Formula, Case, Theory, Remark, Result
a-Ta₂O₅ (4.7 OH/nm²), "reaction [C4H9S]* + Ru(EtCp)2 → EtCp* + [C4H9S]Ru(EtCp) (Ru(EtCp)2 = bis(ethylcyclopentadienyl)ruthenium) at a full inhibitor layer of butanethiol (bound by BuSH + OH* → C4H9S* + H2O; 3.1 per nm²), 1.27 nm² periodic slab model", ωB97M-V//r²SCAN+rVV10, not checked against measurements; one patch of a glass that a learned potential made; the separated products may be too high; the slab has a lower form, E(separated products) − E(separated reactants) 1.65 eV
otherwise H-covered Si(001)-2×1, "reaction BH3(g) → BH2* + H* (dissociative adsorption) at neighbouring atoms of two dimers in one row (bare Si and bare Si), 2.36 nm² cell", rev-vdW-DF2//r²SCAN+rVV10, not checked against measurements, "reaction energy ΔE, separated reactants → product -2.37 eV"
CH₂CCH(ads) → CH₂C(ads) + CH(ads) on Ru(0001), -, RPBE//rev-vdW-DF2, not checked against measurements, reaction energy with each species adsorbed separately -0.48 eV
reaction OH* → H* + O* on Si-terminated tetragonal MoSi2(112) precovered with 7.3 O per nm², periodic surface cell of 1.24 square nanometres, optB88-vdW//rev-vdW-DF2, not checked against measurements; the surface itself rearranges; the layer rearranges into a lower form than its reference; the layer has a lower arrangement that the search missed; may include a further rebuilding of the surface, reaction energy with each species adsorbed separately -1.20 eV
amorphous Si₃N₄ surface with 4.3 NH₂ nm⁻² and 4.3 NH nm⁻², "reaction Ru(C6H6)(chd) → Ru(C6H6)* + chd (Ru(C6H6)(chd) = (benzene)(1,3-cyclohexadiene)ruthenium) at a full inhibitor layer of acetic acid (bound by AcOH + NH2* → C2H3O2* + NH3; 4.3 per nm²), 1.16 nm² periodic slab model", optB88-vdW//r²SCAN+rVV10, not checked against measurements; its edge-sharing tetrahedra may be unusually reactive; one patch of a glass that a learned potential made; the slab has a lower form, E(separated products) − E(separated reactants) 2.19 eV
reaction MoH2Cp2* + O* → MoH2(cyclo[CCHCHCHCH])(Cp)* + OH* on Mo(110), -, r²SCAN+rVV10//rev-vdW-DF2, this method puts whole depositions too far uphill, reaction energy with each species adsorbed separately -1.43 eV
step Ir(CH₂CHCH₂)* + H* ⟶ CH₃CHCH₂* + Ir* on the Ir(111) slab, -, r²SCAN+rVV10//rev-vdW-DF2, this method puts whole depositions too far uphill, reaction energy with each species adsorbed separately 1.06 eV
pristine TiN(100), "reaction MeSH → SMe* + H* (by S-H scission, on the surface's metal atoms; MeSH = methanethiol), 1.16 nm² periodic slab model", RPBE//r²SCAN+rVV10, not checked against measurements, energy of the adsorbed products relative to the separated reactants -0.21 eV
pristine NiAl(110), "reaction MoO2Cl2 → MoOCl2* + O*, 0.92 nm² periodic slab model", r²SCAN+rVV10, not checked against measurements; other bonds change too, energy of the adsorbed products relative to the separated reactants -2.17 eV
dissociation step *SiCl₂SiCl₃ → *SiCl₃ + *SiCl₂ on the (100) facet of CoSi terminated by both Co and Si, -, RPBE//rev-vdW-DF2, not checked against measurements; an adsorbate has partly split, reaction energy with each species adsorbed separately -0.38 eV
Al(111) whose terrace holds 8.2 F atoms per nm², "etch step *AlF + *F → AlF2(g) (the Al is an adatom, and takes F from the terrace), in-plane supercell area: 1.10 nm2", rev-vdW-DF2//r²SCAN+rVV10, not checked against measurements; the initial surface has a lower form, reaction energy to the adsorbed product in its most stable configuration found -0.80 eV
a-SiO₂ (4.1 OH/nm²), "reaction WCl5 → WCl4* + Cl*, 1.45 nm² periodic slab model", rev-vdW-DF2//r²SCAN+rVV10, not checked against measurements; one patch of a glass that a learned potential made; the slab has a lower form, energy of the adsorbed products relative to the separated reactants -1.05 eV
the reaction Al(CH3)I* → Al(CH3)* + I* on Al-terminated γ-TiAl(110), -, r²SCAN+rVV10//rev-vdW-DF2, this method puts whole depositions too far uphill; the slab's lower magnetic state isn't used, reaction energy with each species adsorbed separately 0.00 eV
reaction Ru(chd)(CO)3* → Ru(CO)3* + chd* on Ru/Si-terminated CsCl-type RuSi(110), "chd: 1,3-cyclohexadiene", RPBE//rev-vdW-DF2, this method puts whole depositions too far uphill, reaction energy with each species adsorbed separately -0.85 eV
a-Al₂O₃ (7.2 OH/nm²), "reaction [C6H6N]* + WF6 → F* + [C6H6N]WF5 at a full inhibitor layer of aniline (bound by aniline + OH* → C6H6N* + H2O; 4.5 per nm²), less one molecule per cell,, 1.11 nm² periodic slab model", HSE06-D3(BJ)//r²SCAN+rVV10, not checked against measurements; one patch of a glass that a learned potential made; the slab has a lower form, E(separated products) − E(separated reactants) 0.01 eV
"fluorinated β-Ga2O3(010), with 11.6 F per nm²", "ligand transfer F* + AlCl(CH3)2 → Cl* + AlF(CH3)2, which hands Cl to a top Ga atom (originally bonded to 3 F and 2 O; already with 1 Cl in place of as many F), 1.37 nm² cell", HSE06-D3(BJ)//r²SCAN+rVV10, "not checked against measurements; other bonds change too; the surface is metastable, as it has a lower form", "reaction energy before product desorption, relative to the separated reactants -1.98 eV"
W(110) whose terrace holds 0.9 Cl atoms per nm², "etch step *WCl3 + *Cl → WCl4(g) (the W is an adatom, and takes Cl from the terrace), in-plane supercell area: 1.13 nm2", rev-vdW-DF2//r²SCAN+rVV10, not checked against measurements; its electronic state is in doubt; the open-shell product is less sure, reaction energy to the separated products 5.95 eV
the reaction RhCl(PF3)2* + Al* → Rh(PF3)2* + AlCl* on Rh(111), -, optB88-vdW//rev-vdW-DF2, this method puts whole depositions too far uphill, reaction energy with each species adsorbed separately -0.64 eV
cleavage of adsorbed cyclo[CH(SiCl₂)CHCHCHCH] into adsorbed cyclopentadienyl and adsorbed SiCl₂ on the Si-terminated NbSi₂(101̄2) surface, -, optB88-vdW//rev-vdW-DF2, not checked against measurements, reaction energy with each species adsorbed separately 0.23 eV
reaction H2* + F* → HF* + H* on Mo/N-terminated β-Mo2N(001), -, optB88-vdW//rev-vdW-DF2, not checked against measurements, reaction energy with each species adsorbed separately 1.19 eV
reaction Si(CH3)3(N(C(CH3)(NCH(CH3)2))(CH(CH3)2))* → iPr-amd* + Si(CH3)3* on Co(0001), "iPr-amd: N,N'-diisopropylacetamidinate", rev-vdW-DF2, not checked against measurements, reaction energy with each species adsorbed separately -1.12 eV
low-k organosilicate glass (SiCOH) with a 1:3 CH3:Si ratio (Si₃₀C₁₀O₅₅H₃₀ supercell), "reaction Si-O + NH3 → Si-NH2 + H-O of one molecule with one Si-O bond, for one 1.63 Å Si–O bond chosen for its low-energy transition state, attacked Si coordinated by 4 O, leaving O by 2 Si, Si–O–Si angle 126°", rev-vdW-DF2 on r²SCAN+rVV10 geometries, the same calculation in r2SCAN+rVV10 missed its lab check on reaction energies; the glass is a bond-switching model, reaction energy relative to the gas-phase molecule and the pristine glass (negative = exothermic) 0.31 eV
a-HfO₂ (6.7 OH/nm²), "reaction MoCl5 → MoCl4* + Cl* at a full inhibitor layer of butanethiol (bound by BuSH + OH* → C4H9S* + H2O; 3.3 per nm²), 1.19 nm² periodic slab model", optB88-vdW//r²SCAN+rVV10, not checked against measurements; one patch of a glass that a learned potential made; other bonds change too, energy of the adsorbed products relative to the separated reactants -0.81 eV
"conversion of cyclo[C(CH₂)CHCHCHCH]* to cyclo[C(CH₂)CCHCHCH]* + H* over PtSi(011) (Si-terminated, axes chosen so that b < a < c)", -, RPBE//rev-vdW-DF2, not checked against measurements, reaction energy with each species adsorbed separately 0.33 eV